Calculated properties

Compound & Symmetry & System & Theory & Remark & Result \\
\hline
NaRhSe2 & R3m & - & HSEsol & - & computed maximum gap around the Fermi energy 1.431 eV; computed electronic gap between occupied and empty levels 1.431 eV \\
monoclinic SnGa$_4$S$_7$ & Pc & - & BEEF-vdW & - & enthalpy of formation -0.73 eV per atom \\
orthorhombic ordered Mg$_{2.5}$Zn$_{0.5}$Ag & Pbam & Ni-for-Zn substitution ($\mathrm{Ni_{Zn}}$), site fraction 1/4 & HSE06 & - & N(E) within ~0.4 eV of E$_F$ 0.266 states/eV per atom \\
L12 Pt$_3$Al & - & (311) face, film 3.5 angstroms in thickness & MACE-MPA-0 (machine-learned potential) & doubtful: the cells may differ in a second way, such as a distortion that only some of them made, so their differences needn't come from the stated change & surface energy σ 1.85 J m⁻² \\